Simulation summary

Compound & System & Theory & Remark & Result \\
\hline
nitrided SiO₂/Si(110) & mean line of the regular O atoms inside the amorphous SiO2 in a stack & PBEsol ΔSCF on HSE06 geometries & one small model of the interface & core-level O 1s binding energy (from the valence band maximum of Si, calibrated to one measured line) 532.49 eV \\
amorphous SiO2 with 4.1 OH per nm² & surface O atom (bonded to Si, and to Si of the adsorbate; 0.5 Å below the adsorbate-free surface's top heavy atom) beside the adsorbed product of the step O-H* + Si(nPr)(OMe)3 → O-Si(nPr)(OMe)2* + MeOH, coverage 0.69 per nm² & PBEsol ΔSCF on r²SCAN+rVV10 geometries & its lab check passed, but had no case like this; one small patch, and a learned potential made the glass; the surface is metastable, as it has a lower form; the product may have lower forms & core-level O 1s binding energy (from the vacuum level of the adsorbate-free surface, calibrated to one measured line) 538.27 eV; core-level O 1s binding-energy shift (relative to the substrate's own line) 0.11 eV \\
hydroxylated monoclinic HfO2(-111), with 2.3 terminal OH and 2.3 bridging OH per nm² & O atom (bonded to C, and to Hf of the surface) of intact adsorbed CF3COOH, coverage 0.76 per nm² & HSE06 ΔSCF on r²SCAN+rVV10 geometries & its lab check passed, but had no case like this; at best metastable, as a reacted form is lower; a bond of the surface opens & core-level O 1s binding energy (from the vacuum level of the adsorbate-free surface, calibrated to one measured line) 536.29 eV; core-level O 1s binding-energy shift (relative to the substrate's own line) 1.10 eV \\
clean RuAl(110) & O atom (bonded to H and C, and to Al of the surface; donating an H bond to O) of intact adsorbed acetylacetone (enol), coverage 1.00 per nm² & PBEsol ΔSCF on r²SCAN+rVV10 geometries & its lab check passed, but had no case like this & core-level O 1s binding energy (from the Fermi level, calibrated to one measured line) 532.60 eV \\
amorphous Al₂O₃ with 7.2 F atoms/nm² & surface O atom (bonded to 3 Al; 2.4 Å below the adsorbate-free surface's top heavy atom) beside reacted AlMe3 (split into C2H6Al (on F) and CH3 (on Al)), coverage 0.90 per nm² & PBEsol ΔSCF on r²SCAN+rVV10 geometries & its lab check passed, but had no case like this; one small patch, and a learned potential made the glass; the surface is metastable, as it has a lower form; other products may be lower & core-level O 1s binding energy (from the vacuum level of the adsorbate-free surface, calibrated to one measured line) 537.80 eV; core-level O 1s binding-energy shift (relative to the substrate's own line) 0.06 eV \\
clean (0001) surface of ruthenium & O atom (bonded to 3 Ru of the surface; one of 3 alike) of reacted O3 (split into 3 × O (on Ru)), coverage 0.99 per nm² & r²SCAN ΔSCF on r²SCAN+rVV10 geometries & other products may be lower & core-level O 1s binding energy (from the Fermi level, calibrated to one measured line) 530.14 eV \\
fluorinated rutile-type GeO₂(110) with 5.6 F/nm² in on-top sites and 5.6 F/nm² in bridge sites & surface O atom (bonded to 3 Ge; 3.1 Å below the surface's top heavy atom; one of 6 alike) & HSE06 ΔSCF on r²SCAN+rVV10 geometries & its lab check passed, but had no case like this & core-level O 1s binding energy (from the vacuum level, calibrated to one measured line) 539.86 eV; core-level O 1s binding-energy shift (relative to the substrate's own line) 0.44 eV \\
bare non-crystalline InGaZnO₄ & surface O atom (bonded to 2 Ga, and to Zn of the adsorbate; 0.3 Å below the adsorbate-free surface's top heavy atom) beside intact adsorbed ZnMe2, coverage 0.86 per nm² & r²SCAN ΔSCF on r²SCAN+rVV10 geometries & its lab check passed, but had no case like this; one small patch, and a learned potential made the glass; at best metastable, as a reacted form is lower & core-level O 1s binding energy (from the vacuum level of the adsorbate-free surface, calibrated to one measured line) 536.52 eV; core-level O 1s binding-energy shift (relative to the substrate's own line) 0.49 eV; initial-state part of the O 1s shift (relative to the substrate's own line) 0.32 eV; final-state (screening) part of the O 1s shift (relative to the substrate's own line) 0.17 eV \\
O-covered Ir(111) (0.25 ML, fcc sites, 2×2) & O atom (in CO; bonded to C) of reacted Mo(CO)6 (split into C5MoO5 (on Ir and O) and CO (on Ir)), coverage 0.98 per nm² & RPBE ΔSCF on r²SCAN+rVV10 geometries & its lab check passed, but had no case like this; other products may be lower & core-level O 1s binding energy (from the Fermi level, calibrated to one measured line) 530.26 eV \\
amorphous ZrO2 between TiN(001) electrodes with 5.2 more O per nm² & O atom (bonded to 1 Ti at 1.87 Å and 2 Zr at 2.14 to 2.25 Å; 2.0 Å into the amorphous ZrO2 from the electrode's outer plane) in a stack & LAK ΔSCF on r²SCAN geometries & atoms' shifts narrowly missed their lab check; one small model of the interface; the oxide's binding energies are probably too high & core-level O 1s binding energy (from the Fermi level, calibrated to one measured line) 530.10 eV \\
bare Si(100), with buckled dimers (p(2×2)) & O atom (in C5O5W; bonded to C, and to Si of the surface) of reacted W(CO)6 (split into C5O5W (on Si) and CO (on Si)), coverage 0.85 per nm² & r²SCAN ΔSCF on r²SCAN+rVV10 geometries & its lab check passed, but had no case like this; other products may be lower & core-level O 1s binding energy (from the vacuum level of the adsorbate-free surface, calibrated to one measured line) 538.61 eV \\
clean (111) surface of copper & O atom (bonded to S, and to Cu of the surface) of intact adsorbed MeSO3H, coverage 1.14 per nm² & r²SCAN ΔSCF on r²SCAN+rVV10 geometries & its lab check passed, but had no case like this & core-level O 1s binding energy (from the Fermi level, calibrated to one measured line) 532.19 eV \\